DFT results

Sr3Ir4Sn4 [I-43m] / DFT-r2SCAN / unscreened free-carrier plasma energy ħω_p: 2.12 eV / first (lowest) plasmon energy: 12.43 eV / percentage of solar radiation absorbed by an opaque slab: 54 % / light transmittance τ_v of a 10 nm layer: 35 % / ⟨ε_2^inter⟩ (800–2500 nm): 22
Sc2Fe5C4 [Fmmm] / DFT-r2SCAN / unscreened free-carrier plasma energy ħω_p: 3.14 eV / minimum principal-axis bare plasma energy ħω_p,min: 2.65 eV / first (lowest) plasmon energy: 11.47 eV / percentage of solar radiation absorbed by an opaque slab: 47 % / light transmittance τ_v of a 10 nm layer: 23 % / width of the hyperbolic frequency range: 0.00 eV
NbRuSn [#189] / DFT-r2SCAN / unscreened free-carrier plasma energy ħω_p: 2.67 eV / minimum principal-axis bare plasma energy ħω_p,min: 1.94 eV / first (lowest) plasmon energy: 19.14 eV / percentage of solar radiation absorbed by an opaque slab: 44 % / light transmittance τ_v of a 10 nm layer: 12 % / width of the hyperbolic frequency range: 0.12 eV
CaMgPd2Ga2 [P-3m1] / DFT-r2SCAN / unscreened free-carrier plasma energy ħω_p: 6.03 eV / minimum principal-axis bare plasma energy ħω_p,min: 4.13 eV / first (lowest) plasmon energy: 2.81 eV / energy width of the transparent range above the plasmon: 0.00 eV / negative of the ratio of the real to the imaginary part of the permittivity at 633 nm: 0.96 / percentage of solar radiation absorbed by an opaque slab: 29 %
Nb2Pd9Sb [#123] / DFT-r2SCAN / unscreened free-carrier plasma energy ħω_p: 2.61 eV / minimum principal-axis bare plasma energy ħω_p,min: 1.87 eV / first (lowest) plasmon energy: 20.57 eV / percentage of solar radiation absorbed by an opaque slab: 39 % / light transmittance τ_v of a 10 nm layer: 14 % / width of the hyperbolic frequency range: 0.00 eV
Ca2Rh3Bi [#166] / DFT-r2SCAN / unscreened free-carrier plasma energy ħω_p: 3.56 eV / minimum principal-axis bare plasma energy ħω_p,min: 3.12 eV / first (lowest) plasmon energy: 9.24 eV / negative of the ratio of the real to the imaginary part of the permittivity at 633 nm: 0.70 / percentage of solar radiation absorbed by an opaque slab: 38 % / light transmittance τ_v of a 10 nm layer: 34 %
PrCr2Al20 [#227] / DFT-r2SCAN / unscreened free-carrier plasma energy ħω_p: 3.09 eV / first (lowest) plasmon energy: 16.32 eV / negative of the ratio of the real to the imaginary part of the permittivity at 633 nm: 0.57 / percentage of solar radiation absorbed by an opaque slab: 26 % / light transmittance τ_v of a 10 nm layer: 14 % / ⟨ε_2^inter⟩ (800–2500 nm): 95
Ta2W [P-3m1] / DFT-r2SCAN / unscreened free-carrier plasma energy ħω_p: 6.83 eV / minimum principal-axis bare plasma energy ħω_p,min: 6.66 eV / first (lowest) plasmon energy: 23.43 eV / percentage of solar radiation absorbed by an opaque slab: 36 % / light transmittance τ_v of a 10 nm layer: 25 % / width of the hyperbolic frequency range: 0.00 eV
Y2MgPt3Ge4 [#115] / DFT-r2SCAN / unscreened free-carrier plasma energy ħω_p: 4.49 eV / minimum principal-axis bare plasma energy ħω_p,min: 3.70 eV / first (lowest) plasmon energy: 15.95 eV / percentage of solar radiation absorbed by an opaque slab: 44 % / light transmittance τ_v of a 10 nm layer: 31 % / width of the hyperbolic frequency range: 0.00 eV
YMg4Zn [Pmma] / DFT-r2SCAN / unscreened free-carrier plasma energy ħω_p: 3.91 eV / minimum principal-axis bare plasma energy ħω_p,min: 3.14 eV / first (lowest) plasmon energy: 11.40 eV / negative of the ratio of the real to the imaginary part of the permittivity at 633 nm: 0.70 / percentage of solar radiation absorbed by an opaque slab: 30 % / light transmittance τ_v of a 10 nm layer: 20 %
SrZn2In3 [C2/m] / DFT-r2SCAN / unscreened free-carrier plasma energy ħω_p: 4.31 eV / minimum principal-axis bare plasma energy ħω_p,min: 2.41 eV / first (lowest) plasmon energy: 11.16 eV / negative of the ratio of the real to the imaginary part of the permittivity at 633 nm: 0.35 / percentage of solar radiation absorbed by an opaque slab: 31 % / light transmittance τ_v of a 10 nm layer: 17 %
Sr2Ni4Ga3Sn [#115] / DFT-r2SCAN / unscreened free-carrier plasma energy ħω_p: 4.21 eV / minimum principal-axis bare plasma energy ħω_p,min: 2.91 eV / first (lowest) plasmon energy: 12.36 eV / negative of the ratio of the real to the imaginary part of the permittivity at 633 nm: 0.70 / percentage of solar radiation absorbed by an opaque slab: 35 % / light transmittance τ_v of a 10 nm layer: 36 %
ZrNiRhCu [#47] / DFT-r2SCAN / unscreened free-carrier plasma energy ħω_p: 2.76 eV / minimum principal-axis bare plasma energy ħω_p,min: 2.62 eV / first (lowest) plasmon energy: 14.52 eV / percentage of solar radiation absorbed by an opaque slab: 41 % / light transmittance τ_v of a 10 nm layer: 9 % / width of the hyperbolic frequency range: 0.00 eV
ScZnInGa [#47] / DFT-r2SCAN / unscreened free-carrier plasma energy ħω_p: 5.66 eV / minimum principal-axis bare plasma energy ħω_p,min: 5.41 eV / first (lowest) plasmon energy: 13.32 eV / negative of the ratio of the real to the imaginary part of the permittivity at 633 nm: 0.28 / percentage of solar radiation absorbed by an opaque slab: 35 % / light transmittance τ_v of a 10 nm layer: 13 %
MgInAl2 [P4mm] / DFT-r2SCAN / unscreened free-carrier plasma energy ħω_p: 9.91 eV / minimum principal-axis bare plasma energy ħω_p,min: 8.58 eV / first (lowest) plasmon energy: 13.03 eV / negative of the ratio of the real to the imaginary part of the permittivity at 633 nm: 2.1 / percentage of solar radiation absorbed by an opaque slab: 11 % / light transmittance τ_v of a 10 nm layer: 10 %
Heusler Co2VSi / DFT-r2SCAN / unscreened free-carrier plasma energy ħω_p: 3.52 eV / first (lowest) plasmon energy: 21.31 eV / percentage of solar radiation absorbed by an opaque slab: 52 % / light transmittance τ_v of a 10 nm layer: 21 % / ⟨ε_2^inter⟩ (800–2500 nm): 12
La4SiBiSe2 [#10] / r²SCAN+rVV10 / unscreened free-carrier plasma energy ħω_p: 3.09 eV / minimum principal-axis bare plasma energy ħω_p,min: 2.97 eV / first (lowest) plasmon energy: 0.81 eV / energy width of the transparent range above the plasmon: 0.00 eV / percentage of solar radiation absorbed by an opaque slab: 65 % / light transmittance τ_v of a 10 nm layer: 48 %
Ca2Rh5B2Bi [#127] / DFT-r2SCAN / unscreened free-carrier plasma energy ħω_p: 2.97 eV / minimum principal-axis bare plasma energy ħω_p,min: 2.66 eV / first (lowest) plasmon energy: 12.33 eV / percentage of solar radiation absorbed by an opaque slab: 46 % / light transmittance τ_v of a 10 nm layer: 27 % / width of the hyperbolic frequency range: 0.00 eV
MgV4GaC2 [#187] / DFT-r2SCAN / unscreened free-carrier plasma energy ħω_p: 2.72 eV / minimum principal-axis bare plasma energy ħω_p,min: 1.44 eV / first (lowest) plasmon energy: 13.24 eV / percentage of solar radiation absorbed by an opaque slab: 46 % / light transmittance τ_v of a 10 nm layer: 24 % / width of the hyperbolic frequency range: 0.00 eV
SrMgGa [#129] / DFT-r2SCAN / unscreened free-carrier plasma energy ħω_p: 3.88 eV / minimum principal-axis bare plasma energy ħω_p,min: 1.85 eV / first (lowest) plasmon energy: 10.95 eV / negative of the ratio of the real to the imaginary part of the permittivity at 633 nm: 0.20 / percentage of solar radiation absorbed by an opaque slab: 43 % / light transmittance τ_v of a 10 nm layer: 25 %
Mg6Ga10Al [#162] / DFT-r2SCAN / unscreened free-carrier plasma energy ħω_p: 7.09 eV / minimum principal-axis bare plasma energy ħω_p,min: 7.02 eV / first (lowest) plasmon energy: 13.31 eV / negative of the ratio of the real to the imaginary part of the permittivity at 633 nm: 1.6 / percentage of solar radiation absorbed by an opaque slab: 14 % / light transmittance τ_v of a 10 nm layer: 12 %
BaZn2GaAl [I4mm] / DFT-r2SCAN / unscreened free-carrier plasma energy ħω_p: 5.40 eV / first (lowest) plasmon energy: 11.38 eV / percentage of solar radiation absorbed by an opaque slab: 40 % / light transmittance τ_v of a 10 nm layer: 23 % / width of the hyperbolic frequency range: 0.00 eV / ⟨ε_2^inter⟩ (800–2500 nm): 21
Th2CuC2 [#139] / DFT-r2SCAN / unscreened free-carrier plasma energy ħω_p: 3.72 eV / minimum principal-axis bare plasma energy ħω_p,min: 3.58 eV / first (lowest) plasmon energy: 14.39 eV / percentage of solar radiation absorbed by an opaque slab: 57 % / light transmittance τ_v of a 10 nm layer: 34 % / width of the hyperbolic frequency range: 0.00 eV
Mg2Ni5B2As [P4/mbm] / DFT-r2SCAN / unscreened free-carrier plasma energy ħω_p: 3.69 eV / minimum principal-axis bare plasma energy ħω_p,min: 3.19 eV / first (lowest) plasmon energy: 14.95 eV / negative of the ratio of the real to the imaginary part of the permittivity at 633 nm: 0.08 / percentage of solar radiation absorbed by an opaque slab: 40 % / light transmittance τ_v of a 10 nm layer: 27 %
MgZrCoRh [#99] / DFT-r2SCAN / unscreened free-carrier plasma energy ħω_p: 2.50 eV / minimum principal-axis bare plasma energy ħω_p,min: 1.69 eV / first (lowest) plasmon energy: 13.15 eV / percentage of solar radiation absorbed by an opaque slab: 45 % / light transmittance τ_v of a 10 nm layer: 27 % / width of the hyperbolic frequency range: 0.00 eV
Y4Pd3Ga [#25] / DFT-r2SCAN / unscreened free-carrier plasma energy ħω_p: 3.24 eV / minimum principal-axis bare plasma energy ħω_p,min: 2.03 eV / first (lowest) plasmon energy: 12.18 eV / negative of the ratio of the real to the imaginary part of the permittivity at 633 nm: 0.28 / percentage of solar radiation absorbed by an opaque slab: 41 % / light transmittance τ_v of a 10 nm layer: 33 %
Ag3TiS4 [#215] / r²SCAN+rVV10 / unscreened free-carrier plasma energy ħω_p: 2.13 eV / first (lowest) plasmon energy: 0.93 eV / energy width of the transparent range above the plasmon: 0.51 eV / percentage of solar radiation absorbed by an opaque slab: 79 % / light transmittance τ_v of a 10 nm layer: 90 % / ⟨ε_2^inter⟩ (800–2500 nm): 0.66
Ca6In2ON [#225] / DFT-r2SCAN / unscreened free-carrier plasma energy ħω_p: 3.97 eV / first (lowest) plasmon energy: 8.20 eV / percentage of solar radiation absorbed by an opaque slab: 60 % / light transmittance τ_v of a 10 nm layer: 63 % / ⟨ε_2^inter⟩ (800–2500 nm): 1.9
Y2InN [#166] / DFT-r2SCAN / unscreened free-carrier plasma energy ħω_p: 4.14 eV / minimum principal-axis bare plasma energy ħω_p,min: 2.90 eV / first (lowest) plasmon energy: 7.83 eV / percentage of solar radiation absorbed by an opaque slab: 51 % / light transmittance τ_v of a 10 nm layer: 37 % / width of the hyperbolic frequency range: 0.00 eV
La5CS4 [#87] / DFT-r2SCAN / unscreened free-carrier plasma energy ħω_p: 4.45 eV / minimum principal-axis bare plasma energy ħω_p,min: 4.29 eV / first (lowest) plasmon energy: 11.81 eV / percentage of solar radiation absorbed by an opaque slab: 56 % / light transmittance τ_v of a 10 nm layer: 72 % / width of the hyperbolic frequency range: 0.00 eV
HfTiNb4 [P-1] / DFT-r2SCAN / unscreened free-carrier plasma energy ħω_p: 5.32 eV / minimum principal-axis bare plasma energy ħω_p,min: 4.45 eV / first (lowest) plasmon energy: 12.90 eV / negative of the ratio of the real to the imaginary part of the permittivity at 633 nm: 0.53 / percentage of solar radiation absorbed by an opaque slab: 32 % / light transmittance τ_v of a 10 nm layer: 24 %
Pd8AgGa2 [#12] / DFT-r2SCAN / unscreened free-carrier plasma energy ħω_p: 4.67 eV / minimum principal-axis bare plasma energy ħω_p,min: 4.10 eV / negative of the ratio of the real to the imaginary part of the permittivity at 633 nm: 0.49 / percentage of solar radiation absorbed by an opaque slab: 35 % / light transmittance τ_v of a 10 nm layer: 27 % / width of the hyperbolic frequency range: 0.00 eV